Simulation summary

* O-for-N substitution in the TiN(001)/a-Al2O3/TiN(001) stack, in the electrode's outer plane at interface 1, at a site bonded to 1 Al + 5 Ti, 8.6×10¹³ per cm²: hybrid DFT (HSE06) (remark: one site in one model; includes a wider rearrangement of the stack; not checked against measurements) formation energy with the electron reservoir at the electrode Fermi level and O2 and N2 molecules as the atomic reservoirs -1.73 eV
* crystalline PbF2 (Fm-3m), etch reaction PbF2(s) + 2 Hhfac(g) → Pb(hfac)2(g) + 2 HF(g): ωB97M-V//r2SCAN+rVV10 (remark: only r2SCAN+rVV10 has a lab check's verdict) ΔE_overall per atom removed 1.64 eV
* reaction CNH* → CN* + H* on Si-terminated ZrSi2(021) (axes c < a < b): harmonic transition-state theory on RPBE//rev-vdW-DF2 log10 kf(200 °C) in s⁻¹ 9.7, log10 kf(300 °C) in s⁻¹ 10.5, log10 kf(400 °C) in s⁻¹ 11.0, log10 of the reverse rate constant in s⁻¹ at 300 °C, per site at unit coverages 2.8
* a-SiOCN containing 11 at.% H (Si40O40N18C10H14 cell), reaction Si-C + H2O → Si-OH + H-C of one molecule with one Si-C bond, mean over 3 typical bonds: r2SCAN on r2SCAN+rVV10 geometries (remark: the same calculation in r2SCAN+rVV10 missed its lab check on reaction energies; the glass is a bond-switching model) ΔrE relative to the infinitely separated molecule and glass, negative if exoergic 0.04 eV